Computed values

monoclinic KVP4O12 [C2/m, No. 12]; r2SCAN+U; average Bader volume of K: 20.6 Å3; average Bader volume of V: 7.9 Å3; average Bader volume of P: 2.9 Å3; average Bader volume of O: 16.6 Å3